| Formula | Symmetry | System | Functional | Remark | Isotropic hyperfine constant a_iso of vanadium-51 [MHz] | Dipolar ⁵¹V hyperfine coupling T (A∥ = a_iso + 2T) [MHz] |
|---|---|---|---|---|---|---|
| 4H-SiC | P63mc | vanadium (V, which isn't a vacancy) on Si's site next to interstitial F, 4H polytype, charge +1, spin 1/2, on the quasi-cubic site of Si, about C1 symmetry, nucleus: V with 1 F at 1.85 Å, 4 C at 1.91 to 2.14 Å and 3 Si at 2.52 to 2.57 Å, part of the defect and with the most spin | r²SCAN on HSE06 geometries | transition-metal guests' couplings missed their lab check; the orbital term is left out, and may be large | -55.2 | -77.4 |